Calculated properties

## (010)-oriented monoclinic B4N3P surface (space group No. 8), 4.1 Å film
PBEsol results
E_vac − E_CBM: 4.59 eV

## monoclinic GeSSe (space group No. 9), Ga_Ge, 25% Ga
TASK results
net spin magnetic moment per cell: 1 μB
max. atomic spin moment ms: 0.228 μB